DFT results

[SevenNet-0 (machine-learned potential)] V₃TaN₄ (Pmm2): average volume per atom = 10 Å^3/atom
[DFT (r2SCAN)] ScNi (Pm3̄m), under biaxial strain of -3% in the (001) plane: avg. Fermi velocity vF = 6.352 10⁵ m/s, direction-averaged in-plane stress σip (positive for tension) = -6.260 GPa